Simulation summary

- amorphous InGaZnO_x (In/Ga/Zn molar ratio 3/1/2), O atom (bonded to 1 In, 1 Ga and 2 Zn at 1.89 to 2.14 Å), non-defective cell, melt-quench realization 5: HSE06 on r²SCAN geometries (remark: such values missed their lab check; a learned potential made the glass) ¹⁷O quadrupolar coupling constant C_Q 2.84 MHz